First-principles data

1. HgCdCl₂Br₂ (space group P2₁/m), +0.8% uniaxial strain along [010]: vdW-DF2 (remark: doubtful) m_h* (harmonic average over directions) 1.159 m₀
2. PbSi₅Ge₆ (space group P3m1): PET-MAD-S 1.6 (machine-learned potential) bulk modulus B_0 70 GPa
3. sodium ferrite (space group P4₁2₁2), started as P212121: optB86b-vdW (remark: not the ground state; doubtful: it includes the strain energy of another functional's geometry) E_form -1.46 eV atom⁻¹; vs observed: Na2Fe2O4 (phase not stated): formation enthalpy = -1330.5 kJ/mol (298 K)
4. CeNi2Ge2 (space group I4/mmm): AM05 atomic volume 16.0 Å^3/atom